CaCu5-type Fe5Y (P6/mmm) by DFT-r2SCAN (remark: In frozen waves, with the same functional and other k-points, the mode nearest to the one at 67 cm⁻¹ lies at 81, so that frequency is doubtful) → frequency-pressure slope of the highest phonon mode 4.9 cm-1/GPa, Grüneisen parameter of the highest-frequency mode 1.87, minimum of −∂ln ω_i/∂ln V over modes with ω_i ≥ 50 cm-1 -0.1, bulk modulus 118 GPa
LaO6SbSr2 (R-3), 300 K by DFT-r2SCAN → phonon thermal conductivity in the a direction inside one 100 nm grain 1.4 W/m-K, b-axis lattice thermal conductivity of a single 100 nm grain 1.4 W/m-K, c-axis lattice thermal conductivity of a single 100 nm grain 1.1 W/m-K
tetragonal KN3 (I4/mcm) by DFT-r2SCAN → specific heat at constant volume at 298 K 0.888 J g⁻¹ K⁻¹
As2O6Zn3 (Pbam), 300 K by DFT-r2SCAN → phonon thermal conductivity in the a direction inside one 100 nm grain 1.5 W/m-K, b-axis lattice thermal conductivity of a single 100 nm grain 1.4 W/m-K, c-axis lattice thermal conductivity of a single 100 nm grain 1.6 W/m-K
MgO6PtY2 (P2_1/c), hole-type charge carriers by HSE06+SOC → thermopower S with 1e+18 carriers/cm³ at 300 K 595 μV/K, thermopower S with 1e+19 carriers/cm³ at 300 K 398 μV/K, thermopower S with 1e+20 carriers/cm³ at 300 K 209 μV/K, thermopower S with 1e+21 carriers/cm³ at 300 K 77 μV/K
AuF6Li (R-3) by DFT-r2SCAN → mean on-site interatomic force constant (IFC) for Li 40 N/m, mean on-site interatomic force constant (IFC) for Au 999 N/m, mean on-site interatomic force constant (IFC) for F 165 N/m
BrH2Tb (R-3m) by r²SCAN+rVV10 → mean on-site interatomic force constant (IFC) for Tb 190 N/m, mean on-site interatomic force constant (IFC) for H 65 N/m, mean on-site interatomic force constant (IFC) for Br 83 N/m
Mo3Ni2O8 (P6_3mc) by r²SCAN+U → mean CLTE (100 K) 1.1 ×10⁻⁶ K⁻¹, mean CLTE (200 K) 3.6 ×10⁻⁶ K⁻¹, mean CLTE (300 K) 5.0 ×10⁻⁶ K⁻¹, mean CLTE (400 K) 5.8 ×10⁻⁶ K⁻¹, mean CLTE (500 K) 6.2 ×10⁻⁶ K⁻¹, mean CLTE (700 K) 6.6 ×10⁻⁶ K⁻¹
O6SrWZr (P-31c) by DFT-HSE06 → high-frequency dielectric constant 3.70, refr. index 1.92, optical birefringence 0.278, below-bandgap Fresnel reflectance 0.100, optical polarizability 14.9 Å³ per formula unit
Ba2InTe5Y (Cmc2_1) by r²SCAN+rVV10 and r²SCAN → electron Fröhlich coupling constant 0.911, polaronic binding energy of a conduction electron 15 meV, effective mass of the electron polaron 0.27 m_e, α_h 1.51, hole polaron stabilization energy 26 meV, hole effective mass including the polaron correction 0.86 m_e
Mo3Nb2Ta (P4/mmm) by PBEsol+SOC → temperature coefficient of resistivity at 300 K 0.38 % per K, volume resistivity at 77 K 0.55 micro-ohm cm, electrical resistivity ρ at 300 K of a 8 nm wire oriented along the most favourable of the three axes 13 micro-ohm cm, current-weighted electron mean free path at 300 K 16 nm, Drude scattering time τ at 300 K 17 fs, Wiedemann–Franz electronic thermal conductivity at 300 K 160 W/m-K
SmPO4 (P6422) by DFT-r2SCAN (remark: signs depend on the cell's orientation) → electronic contribution to the Pockels coefficient r41 0.00 pm/V
Ag2CdSnSe3S (Cm), electrons by HSE06+SOC → thermopower S with 1e+18 carriers/cm³ at 600 K -313 μV/K, thermopower S with 1e+19 carriers/cm³ at 600 K -140 μV/K, thermopower S with 1e+20 carriers/cm³ at 600 K -46 μV/K
MgO7S2 (P-1) by DFT-r2SCAN → mean CLTE (200 K) 7.1 ×10⁻⁶ K⁻¹, mean CLTE (300 K) 8.8 ×10⁻⁶ K⁻¹, mean CLTE (400 K) 9.8 ×10⁻⁶ K⁻¹, mean CLTE (500 K) 10.4 ×10⁻⁶ K⁻¹, mean CLTE (700 K) 11.0 ×10⁻⁶ K⁻¹, mean CLTE (1000 K) 11.5 ×10⁻⁶ K⁻¹
Nb4NiP (P4/mcc) by DFT-r2SCAN → ħω_max 47 meV
KZn(HPO4)(H2PO4)·H2O (P-1) by DFT-r2SCAN → high-frequency dielectric constant 2.34, ionic dielectric constant 3.64, refr. index 1.53, optical birefringence 0.025, below-bandgap Fresnel reflectance 0.044, optical polarizability 14.9 Å³ per formula unit
hexagonal Si2W (P6_222), n-type carriers by r²SCAN+SOC (remark: The undoped crystal's own electrons and holes change the coefficient by 10 μV/K or more up to 10¹⁹ per cm³ at 300 K, up to 10²⁰ at 600 K and up to 10²⁰ at 900 K, and the second set's often at heavier doping and lower temperature too. Those values, of which some even have their sign reversed, hang on the gap, and on giving electrons and holes the same relaxation time. HSE06 gives these bands a gap of 0.41 eV) → maximum PF/τ at 300 K with a Seebeck coefficient of at least 100 μV/K in magnitude 7.7 ×10¹⁰ W/(m K² s)
CaO11P2Ta2 (C2/c), 300 K by DFT-r2SCAN → force from third-order IFCs as % of that from second-order IFCs at classical thermal displacements 13, percentage contribution of four-phonon processes to the scattering of heat-carrying phonons 10, coherences' conductivity κ_C as a percentage of total lattice thermal conductivity 18
PdSbTe (P213) by DFT-r2SCAN → phonon free energy at 50 K 21 meV/atom, phonon free energy at 100 K 16 meV/atom, phonon free energy at 200 K -9 meV/atom, phonon free energy at 298 K -46 meV/atom, phonon free energy at 600 K -203 meV/atom, phonon free energy at 1000 K -472 meV/atom
stranskiite (As2CuO8Zn2) by r²SCAN and HSE06 → highest polar longitudinal optical phonon frequency 918 1/cm
Ge2S3 (Pnma) by r²SCAN+SOC (remark: The undoped crystal's own electrons and holes change the coefficient by 10 μV/K or more up to 10¹⁹ per cm³ at 600 K and up to 10¹⁹ at 900 K, and the second set's often at heavier doping and lower temperature too. Those values, of which some even have their sign reversed, hang on the gap, and on giving electrons and holes the same relaxation time. r2SCAN usually makes a gap too narrow. HSE06 gives these bands a gap of 0.99 eV) → undoped conductivity σ along lattice vector c divided by scattering time τ at 300 K 7.9e-05 ×10¹⁸ per Ω m s, undoped conductivity σ along lattice vector c divided by scattering time τ at 600 K 0.041 ×10¹⁸ per Ω m s, undoped conductivity σ along lattice vector c divided by scattering time τ at 900 K 0.38 ×10¹⁸ per Ω m s
As2Cd (I4_122), As 3d5/2 photoelectron line by DFT-HSE06 → binding energy below the valence band edge 40.10 eV
Cu4O3 (I41/amd) by DFT-r2SCAN → maximum phonon frequency 668 1/cm, mean phonon frequency 311 1/cm, T_D derived from the average phonon frequency 596 K, largest phonon DOS gap 0 1/cm, zero-point vibrational energy 57.8 meV/atom, specific heat at constant volume at 298 K 0.462 J g⁻¹ K⁻¹
C4KLaN8Si (P2_12_12), n-type carriers by r²SCAN+SOC → thermopower S with 1e+18 carriers/cm³ at 600 K -764 μV/K, thermopower S with 1e+19 carriers/cm³ at 600 K -566 μV/K, thermopower S with 1e+20 carriers/cm³ at 600 K -367 μV/K, thermopower S with 1e+21 carriers/cm³ at 600 K -166 μV/K
Ge3Hf5 (P6_3/mcm), 300 K by DFT-r2SCAN → phonon frequency below which 50% of the heat is carried 57 1/cm, phonon frequency below which 90% of the heat is carried 140 1/cm
InB3O6 (C2) by DFT-r2SCAN → electron Fröhlich coupling constant 2.24, polaronic binding energy of a conduction electron 171 meV, effective mass of the electron polaron 0.95 m_e, α_h 5.01, hole polaron stabilization energy 396 meV, hole effective mass including the polaron correction 12 m_e
BaGe(BO3)2 (R-3), at 600 K by DFT-r2SCAN → heat-carrier mean free path (median) 13 nm, median phonon group velocity (heat-carrying modes) 3.1 km/s, median phonon scattering time for heat-carrying modes 5.1 ps
Mg6O8Zr (Fm-3m) by DFT-r2SCAN → phonon free energy at 50 K 69 meV/atom, phonon free energy at 100 K 68 meV/atom, phonon free energy at 200 K 62 meV/atom, phonon free energy at 298 K 49 meV/atom, phonon free energy at 600 K -26 meV/atom, phonon free energy at 1000 K -181 meV/atom
SnGe2F6 (C2/c) by r²SCAN+rVV10 and r²SCAN → electron Fröhlich coupling constant 5.67, α_h 7.69, effective longitudinal optical phonon frequency 35 meV
LaPtAlO6 (P312), at 600 K by DFT-r2SCAN → wavenumber below which modes carry 50% of the heat in a polycrystal with 100 nm grains 65 1/cm, wavenumber below which modes carry 90% of the heat in a polycrystal with 100 nm grains 216 1/cm
C4CuK3N4 (R3c) by DFT-r2SCAN (remark: signs depend on the cell's orientation) → electronic contribution to the Pockels coefficient r33 0.82 pm/V, electronic contribution to the Pockels coefficient r13 -0.80 pm/V, electronic contribution to the Pockels coefficient r22 0.19 pm/V, electronic contribution to the Pockels coefficient r51 -0.81 pm/V
PbS2 (I4/mcm), n-type carriers by HSE06+SOC → thermopower S with 1e+18 carriers/cm³ at 600 K -189 μV/K, thermopower S with 1e+19 carriers/cm³ at 600 K -286 μV/K, thermopower S with 1e+20 carriers/cm³ at 600 K -124 μV/K